Computed values

BeZnS2 (P-4m2) was studied in PBE, where its hole effective mass (harmonic mean over directions) equals 0.451 m₀, its arithmetic mean of the Voigt and Reuss shear moduli equals 45.76 GPa, its Young's modulus (Voigt–Reuss–Hill average) equals 115.4 GPa, its elastic stiffness constant C11 equals 148.4 GPa and its elastic stiffness constant C12 equals 30.20 GPa.

Within non-SCC DFTB (tight binding), cubic BN (ε_biax = +2% in the (001) plane) is found to have a hole effective mass (harmonic mean over directions) of 0.640 m₀, a strain energy Es of 10.45 meV atom⁻¹ and an average in-plane stress (tensile positive) of 12.63 GPa.

antifluorite Li2Se (Fm-3m) (at 8 GPa) was studied in r2SCAN+SOC, where its hole effective mass (harmonic mean over directions) equals 0.547 m₀.

zinc blende GaSb (F-43m) (P = 2 GPa) was studied in LDA, where its hole effective mass (harmonic mean over directions) equals 0.054 m₀. Measurements on GaSb (F-43m) at ambient pressure find a hole mass of 0.4 m_e (298 K).

Within LDA, zinc blende SiC is found to have a hole effective mass (harmonic mean over directions) of 0.507 m₀. Experimentally, it has a hole mass of 0.45 m_e (3C).

Na2HgSe2 (I4/mmm) was studied in PBEsol (remark: doubtful), where its hole effective mass (harmonic mean over directions) equals 0.935 m₀.

Within PBE, ScAl2N3 (P3m1) is found to have a hole effective mass (harmonic mean over directions) of 1.880 m₀.

half-Heusler TiNiGe (F-43m) was studied in LDA, where its hole effective mass (harmonic mean over directions) equals 0.877 m₀, its arithmetic mean of the Voigt and Reuss shear moduli equals 95.54 GPa, its Young's modulus (Voigt–Reuss–Hill average) equals 242.1 GPa, its elastic stiffness constant C11 equals 283.8 GPa and its elastic stiffness constant C12 equals 118.0 GPa.

Within GLLB-SC, GaAl2P2As (P3m1) (ε_biax = +2% in the (0001) plane) is found to have a hole effective mass (harmonic mean over directions) of 0.326 m₀.

Within PBEsol, rhombohedral GeTe (ε_biax = +0.8% in the (0001) plane) (remark: doubtful) is found to have a hole effective mass (harmonic mean over directions) of 0.133 m₀. When GeTe (R3m) is measured, the hole mass is 0.3 m_e (2e+20 carriers per cm³, density-of-states).

K4ZnAs2 (R-3m) (P = 1.5 GPa) was studied in LDA (remark: doubtful), where its hole effective mass (harmonic mean over directions) equals 2.253 m₀.

rock salt CaO (Fm-3m) (uniaxial strain ε = -0.8% along [111]) was studied in PBEsol, where its hole effective mass (harmonic mean over directions) equals 0.814 m₀, its strain energy Es equals 0.586 meV atom⁻¹ and its tension-positive uniaxial stress equals -1.492 GPa.

Within r2SCAN, CsRb3H4 (Pm-3m) is found to have a hole effective mass (harmonic mean over directions) of 0.860 m₀, a frequency of the highest optical mode at Γ in the computed cell of 609.0 cm^-1 and an excess enthalpy over a mechanical mixture of Fm-3m CsH and Fm-3m RbH of 10.71 meV atom⁻¹.

Within PBEsol, Cs3NaCl4 (Pm-3m) (remark: doubtful) is found to have a hole effective mass (harmonic mean over directions) of 1.486 m₀.

InBN2 (P-4m2) was studied in LDA, where its hole effective mass (harmonic mean over directions) equals 0.330 m₀.

GaAl2P2Sb (I-4m2) was studied in PBEsol (remark: doubtful), where its hole effective mass (harmonic mean over directions) equals 0.224 m₀.

Within PW91, NaBiSe2 (R-3m) (fixed NaInSe2 cell) is found to have a hole effective mass (harmonic mean over directions) of 0.922 m₀.

Within PBEsol, antifluorite Na2O ([001] axis strained by -3%, remaining dimensions unchanged) (remark: doubtful) is found to have a hole effective mass (harmonic mean over directions) of 1.306 m₀.

T2-MgAl2C2 was studied in LDA (VWN), where its hole effective mass (harmonic mean over directions) equals 0.616 m₀.

zinc blende AlP (F-43m) was studied in PBEsol, where its hole effective mass (harmonic mean over directions) equals 0.344 m₀.

Within PBEsol, niningerite (MgS) (P = 10 GPa) is found to have a hole effective mass (harmonic mean over directions) of 0.485 m₀, an arithmetic mean of the Voigt and Reuss shear moduli of 71.82 GPa, a Young's modulus (Voigt–Reuss–Hill average) of 179.1 GPa, an elastic stiffness constant C11 of 243.0 GPa and an elastic stiffness constant C12 of 55.45 GPa.

GaAlP2 (R3m) was studied in LDA, where its hole effective mass (harmonic mean over directions) equals 0.261 m₀.

Within PBEsol, K4ClF3 (Pm-3m) (remark: doubtful) is found to have a hole effective mass (harmonic mean over directions) of 2.664 m₀.

MgPb2S2Se (I4/mmm) was studied in r2SCAN, where its hole effective mass (harmonic mean over directions) equals 0.422 m₀.